Computed values

Crystal; Symmetry; Case; Theory; Result
CaB2ZrO6; #167; -; DFT (PBEsol); low-frequency dielectric constant 12.0
CsKH2S2; #6; -2% biaxial strain in the (100) plane; hybrid DFT (HSE06); calculated band gap 4.10 eV
KScSSe; P3m1; -; DFT (PBEsol); min. optical phonon freq. at Γ (imag. as negative) 82.14 cm⁻¹
Zn2SnSiP4; I-4; -; r²SCAN+D3(BJ)-ATM; average volume per atom 20.5 Å3/atom
Ag3CeBi2; P-3m1; -; DFT-LDA; "DOS within ~0.2 eV of EF 2.022 states/eV per atom; spin polarisation near the Fermi level 90.48 %; maximum atom-resolved spin moment 0.850 μ_B"
Mo6RuNi; #200; -; hybrid DFT (HSE06); calculated band gap 0.00 eV
SrMgIn3; I-4m2; -; DFT (PBEsol); "DOS within ~0.2 eV of EF 0.266 states/eV per atom; orientationally averaged unscreened plasma frequency 4.240 eV; in-plane Drude plasma frequency 4.700 eV; c-axis Drude plasma frequency 3.123 eV; ρ0λ averaged over transport directions 23.94 10⁻¹⁶ Ω m²; ρλ perpendicular to the c-axis 19.86 10⁻¹⁶ Ω m²"
WVGeSi3; #8; -; DFT (PBEsol); formation energy -0.39 eV/atom
ZrSnS2Te2; P3m1; -; HSE06+D3(BJ); average volume per atom 25.2 Å3/atom
KAlTe2; #15; -; DFT (r2SCAN); formation energy -0.95 eV/atom
Be2Mg2Se3Te; R3m; -2% uniaxial strain along [1-100]; DFT (PBEsol); min. optical phonon freq. at Γ (imag. as negative) 18.75 cm⁻¹
Au2Cu2InSn; #107; -; HISS; min. optical phonon freq. at Γ (imag. as negative) 57.48 cm⁻¹